monoclinic zirconium dioxide, point defect Er_Zr
functional: hybrid DFT (HSE06)
remark: this charge state isn't settled
nearest-neighbour Er–O distance, charge state +2: 2.13 Å
off-centre displacement of the Er atom at charge +2: 0.26 Å
nearest-neighbour Er–O distance, charge state +1: 2.17 Å
off-centre displacement of the Er atom at charge +1: 0.19 Å
nearest-neighbour Er–O distance, charge state -1: 2.18 Å
off-centre displacement of the Er atom at charge -1: 0.04 Å